First-principles data

bare (0001)-oriented cobalt surface, surface Co atom (bonded to 9 Co, and to Se of the adsorbate; 0.1 Å above the adsorbate-free surface's top heavy atom; one of 3 alike) beside reacted H2Se (split into Se (on Co) and 2 × H (on Co)), areal coverage of 1.19 per square nanometer by RPBE ΔSCF on r²SCAN+rVV10 geometries (remark: its lab check passed, but had no case like this; its calibration, in a metal, may not carry over; other products may be lower; about the mean of a spin-split line) -> Co 2p3/2 core-level binding energy relative to E_F (calibrated against one experimental peak) 778.17 eV